Calculated properties

## InGaZnO4 (amorphous, low density, 4.75 g/cm³), O atom (bonded to 2 In and 1 Ga at 1.84 to 2.15 Å), defect-free, quenched sample 2
LAK on r2SCAN geometries results
remark: such values missed their lab check; a learned potential made the glass
nuclear quadrupole coupling constant C_Q of ¹⁷O: 5.21 MHz